We ran r2SCAN ΔSCF on r2SCAN+rVV10 geometries on a surface Zn atom (bonded to 5 O; 1.2 Å below the adsorbate-free surface's top heavy atom; one of 2 alike) beside intact adsorbed iPrOH on hydroxylated wurtzite ZnO(0001), with 5.6 bridging OH per nm² (coverage 0.92 per nm²) (remark: the slab has an unscreened polarization field; the slab's own field lowers the top's lines by roughly 0.2 eV against the substrate's; at best metastable, as a reacted form is lower; a bond of the surface opens) and found that its ΔBE(Zn 2p3/2) vs. the substrate peak is 0.01 eV and its initial-state contribution to the Zn 2p3/2 core-level shift relative to the substrate peak is -0.32 eV.